junction between Zn0.5Cd0.5Se and Zn0.5625Cd0.3125Mg0.125S0.625Se0.375 on a (001) InP substrate by HSE06 + SOC → E_c(Zn0.5625Cd0.3125Mg0.125S0.625Se0.375) - E_c(Zn0.5Cd0.5Se) 0.292 eV, E_v(Zn0.5Cd0.5Se) - E_v(Zn0.5625Cd0.3125Mg0.125S0.625Se0.375) 0.243 eV, calculated bandgap of Zn0.5Cd0.5Se 1.75 eV, calculated bandgap of Zn0.5625Cd0.3125Mg0.125S0.625Se0.375 2.29 eV
junction between Zn0.5Cd0.5Se and Cd0.375Mg0.625S0.25Se0.375Te0.375 on a (001) InP substrate by HSE06 + SOC → E_c(Cd0.375Mg0.625S0.25Se0.375Te0.375) - E_c(Zn0.5Cd0.5Se) 0.489 eV, E_v(Zn0.5Cd0.5Se) - E_v(Cd0.375Mg0.625S0.25Se0.375Te0.375) -0.305 eV, calculated bandgap of Zn0.5Cd0.5Se 1.75 eV, calculated bandgap of Cd0.375Mg0.625S0.25Se0.375Te0.375 1.94 eV